First-principles data

crystal & space group & system & method & remark & result \\
\hline
Ag hopping along the Rh/TiN coincidence interface (Rh(111) ∥ TiN(111), Ti-terminated) & - & 16:13 surface unit cells, twist angle 13.9°, in-plane strain in TiN of -0.4% and -0.4% & DFT (r2SCAN) & this method missed its lab check; an idealized interface; metastable, as the host can rebuild around the defect & migration barrier of the pair of substitutional Ag and a vacancy on Rh sites (along [-101]) 1.82 eV; migration barrier of the pair of substitutional Ag and a vacancy on Rh sites (along [1-21]) 1.82 eV \\
crystalline InGaZnO4 (R3m) containing 4.9×10²⁰ cm⁻³ of substitutional W on 4% of the In positions & - & Ga and Zn in separate layers, periodic neutral dopants, undoped r2SCAN lattice, site symmetry 3m, no SOC & DFT (r2SCAN) & the same calculation in HSE06 missed its lab check; dopant states pin the Fermi level, so the carrier count is an estimate & optical effective mass along c (undoped host with as many electrons in rigid bands) 0.330 m_e; optical effective mass perpendicular to c (undoped host with as many electrons in rigid bands) 0.332 m_e \\
Ru2Al3 & I4/mmm, No. 139 & vacancy-mediated migration of Co, substitutional on the Ru site, paired with V_Ru & DFT (r2SCAN) & this method missed its lab check; an upper bound & activation energy of diffusion at a fixed vacancy concentration 3.10 eV \\
transfer of the cyclo-C(CHCH3)CHCHCHCH ligand from the Rh adatom of Rh(cyclo-C(CHCH3)CHCHCHCH)* to the Rh(100) surface & - & - & rev-vdW-DF2 & this method missed its lab check; an adsorbate's ring lies on the surface, and has nearly left its metal; DFT didn't follow the whole path & activation barrier from the adsorbed reactant 0.61 eV \\
hydroxylated α-Al2O3(0001), with 15.3 bridging OH per nm² & - & Al atom (in C3H7AlO; bonded to O, and to 3 O of the surface) of the adsorbed product of the step O-H* + O-AlMe(OiPr)* → (O)2Al(OiPr)* + CH4 (earlier: AlMe2(OiPr) monomer binds at O-H and loses Me as CH4), coverage 0.73 per nm² & HSE06 ΔSCF on r²SCAN+rVV10 geometries & its lab check passed, but had no case like this; the product may have lower forms & core-level Al 2p3/2 binding-energy shift (relative to the substrate's own line) -0.13 eV \\
diamond-cubic germanium & - & complex of a substitutional S atom and a substitutional C atom, at the measured lattice, charge +1, C3v symmetry, local vibrational mode: the highest of 2, 2-fold degenerate & DFT (r2SCAN) & - & share of the mode's kinetic energy (on the defect's C) 0.93; share of the mode's kinetic energy (on a Ge 2.00 Å from the defect's C, the highest in share of 3 such) 0.02; share of the mode's kinetic energy (on a Ge 2.00 Å from the defect's C, the 2nd highest in share of 3 such) 0.02; share of the mode's kinetic energy (on a Ge 2.00 Å from the defect's C, the 3rd highest in share of 3 such) 0.02 \\
IrO2 & P42/mnm & interstitial N, most stable site, N takes a site of O and pushes that atom out, N next to 1 O, host O displaced off the lattice sites, N taken from NH3 with release of H2 & PBEsol on rescaled r²SCAN geometries & not checked against measurements & solution energy (without zero-point energy) 4.88 eV; solution energy (with zero-point energy from r2SCAN) 4.51 eV \\
clean Si(111) 2×2, adatom/rest-atom reconstructed & - & S atom (in C2H5S; bonded to C, and to Si of the surface) of reacted EtSH (split into C2H5S (on Si) and H (on Si)), surface concentration Γ = 0.65 nm⁻² & r²SCAN+rVV10 & the real surface's full reconstruction is left out; other products may be lower & bond length S-C 1.84 Å; bond length S-Si (to the surface) 2.13 Å; height above the adsorbate-free surface's top heavy atom 2.4 Å \\
hafnia & - & Hf recoil, monoclinic baddeleyite, a < b < c, β = 99°, bonded to 7 O, 192-atom supercell at 0 K, recoil along [-1 -0.09 0.02], 47° from pointing at a bonded neighbour, impact parameter 0.8 Å to the O atom 3.5 Å ahead, single trajectory at 51.4 eV recoil energy & RPBE on r²SCAN geometries & not checked against measurements & potential energy over the perfect crystal's (at the trajectory's highest frame) 32.83 eV \\
gas-phase dissociation Mn(iPr-amd)2 → Mn(iPr-amd) + iPr-amd & - & iPr-amd: N,N'-diisopropylacetamidinato & ωB97M-V//ωB97X-D3(BJ) & not checked against measurements & bond dissociation energy at 0 K 4.20 eV \\
CH2C(C)CH2* → CH2C(C)CH* + H* on Al/Cu-terminated η2-CuAl(001) (axes b < c < a) & - & - & harmonic transition-state theory on r²SCAN+rVV10//rev-vdW-DF2 & the same calculation in rev-vdW-DF2 missed its lab check on barriers & log10 of the forward rate constant in s⁻¹ (200 °C) -7.4; log10 of the forward rate constant in s⁻¹ (300 °C) -3.8; log10 of the forward rate constant in s⁻¹ (400 °C) -1.2; log10 of the backward rate constant in s⁻¹ (300 °C, per site at unit coverages) 6.9 \\
bare Cu(100) & - & ordered monolayer of the carboxylic acid C12H22O2 (R-COOH → RCOO* + ½ H2, R = undec-10-enyl) & rev-vdW-DF2 & this kind of calculation missed its lab check & packing density with the lowest energy per molecule (out of 3.94, 4.51 and 5.26) 5.26 molecules/nm² \\
TiN & Fm-3m & ordered alloy with Nb on 1 of 8 Ti sites, neutral Ti7NbN8 cell of symmetry Fm-3m, in tension along [100], other stresses relaxed & RPBE & - & true tensile stress (at 1% tensile strain) 4.67 GPa; true tensile stress (at 2.5% tensile strain) 10.9 GPa; true tensile stress (at 5% tensile strain) 18.9 GPa; true tensile stress (at 7.5% tensile strain) 24.4 GPa; true tensile stress (at 10% tensile strain) 27.4 GPa; true tensile stress (at 12.5% tensile strain) 28.3 GPa \\
cubic diamond (carbon) & - & complex of a substitutional N atom and a substitutional Al atom, charge +1, spin 1/2, about Cs symmetry, nucleus: C with 4 C at 1.52 to 1.55 Å, 2.36 Å from the atom with the most spin, mean of 2 alike, the lower in isotropic coupling's size of 2 such & r²SCAN on HSE06 geometries & probably depends on the cell's size; in a test radical the isotropic part was over 25% off the all-electron value & isotropic ¹³C hyperfine coupling a 7.17 MHz; axial ¹³C hyperfine coupling b (A∥ = a + 2b) 2.90 MHz \\
As-site vacancy near the interface of Al2O3 atop As-terminated GaAs(001) & - & 6.5 Å into the GaAs from interface 1, the upper As-terminated (001) face of GaAs against Al2O3, at a site bonded to 4 Ga & DFT (r2SCAN) & one site in one model; a metastable level in HSE06; the same calculation in HSE06 missed its lab check & transition level above valence band of GaAs (+1/0) 0.48 eV \\
single Pd atom adsorbed on monolayer 1T-HfS2 & - & - & r²SCAN+rVV10 & this method missed its lab check on metal adatoms & adsorption energy from the free atom (negative if bound) -3.675 eV \\